DFT results

crystal  space group  system  functional  remark  activation energy for Os-vacancy-mediated diffusion at equilibrium under Os-rich conditions, referenced to the most stable site [eV]  Q (V_Al mechanism, equilibrium, Os-rich, from the most stable site) [eV]  Q (V_Os mechanism, equilibrium, Al-rich, from the most stable site) [eV]  activation energy for Al-vacancy-mediated diffusion at equilibrium under Al-rich conditions, referenced to the most stable site [eV]
OsAl  Pm-3m  dissolved Sc, rich limits set by the pure elements or spontaneous vacancies, ignoring other compounds  r2SCAN meta-GGA  this method missed its lab check; this route is in doubt  4.89  6.19  3.22  8.06